Simulation summary

Crystal	Space group	Case	Theory	Remark	Surface energy [J/m2]
monoclinic intermetallic IrIn (100)	C2/m, #12	t_film = 12.0 Å	PET-MAD-S 1.6 (machine-learned potential)	doubtful: the cells may differ in a second way, such as a distortion that only some of them made, so their differences needn't come from the stated change	1.54
tetragonal intermetallic RuPdGa₂ (110)	P4/mmm, #123	t_film = 8.6 Å	GGA-PBEsol	-	1.51
Ca2Pd6Sn	P-3m1	(0001) surface, 17.9 Å film	r2SCAN+D3(BJ)+SOC	-	1.32
orthorhombic intermetallic CoPt₅Ni₆ (001)	Immm, #71	t_film = 5.6 Å	r²SCAN	-	2.18
orthorhombic intermetallic Ta₃W₂Mo₃ (100)	Immm, #71	t_film = 6.4 Å	PET-OMat-S (machine-learned potential)	-	3.44
tetragonal intermetallic PdAu₄Ag₄ (001)	I4/mmm, #139	t_film = 8.0 Å	optPBE-vdW	doubtful: it includes the strain energy of another functional's geometry	1.07
ScAg2Zn	P4mm	(110) surface, 4.7 Å film	r2SCAN+D3(BJ)	-	1.30
CuMnBiSe3	P21/m	(010) surface, 7.8 Å film	r²SCAN	not the ground state	0.21